First-principles data

* α-cristobalite SiO$_2$(101) surface with 4.9 single silanol groups per nm², band of the Ta-O stretch of OH bonded to Ta (mixed with the bend of OH bonded to Ta; the higher in wavenumber of 2 such; one mode per cell) at the reacting site before the step Ta-O-H* + HfCl4 → Ta-O-HfCl3* + HCl (earlier: TaCl5 binds at O-H and loses Cl as HCl, then H2O replaces the grafted group's Cl with OH, releasing HCl (four times)), 1.6 nm² supercell: r²SCAN+rVV10 mean length of the stretching bonds 1.880 Å, Cartesian force constant between the bond's two atoms (along the bond) 26.2 eV/Å², share of the named motion in the band 70 %